DFT results

With DFT (LDA), we obtain for hafnium on the zirconium site (HfZr) in monoclinic zirconium titanium indium boride (ZrTi2InB) in P2/m (1 in 6) a density of states within about 0.4 eV of the Fermi level of 0.708 states/eV per atom.
With DFT-PBEsol, we obtain for niobium on the vanadium site (Nb(V)) (4-fold site) in tetragonal scandium vanadium oxide (Sc2VO5) in I-4 (1 in 5) a density of states within about 0.4 eV of the Fermi level of 0.242 states/eV per atom, a spin polarisation near the Fermi level of 98.34 %, a net spin moment of the cell of 5 μB and a largest spin moment on one atom of 0.962 μB.
Calculations on germanium on the gallium site (GeGa) (4-fold site) in orthorhombic Ca-Co-Ga compound CaCoGa4 in Cmcm (12.5% Ge) with HSE12s yield a density of states within about 0.4 eV of the Fermi level of 0.334 states/eV per atom.
With DFT (r2SCAN), we obtain for magnesium on the molybdenum site (MgMo) (12-fold site) in tetragonal molybdenum boride (Mo3B2) in P4/mbm (1 in 18) a density of states within about 0.4 eV of the Fermi level of 0.461 states/eV per atom.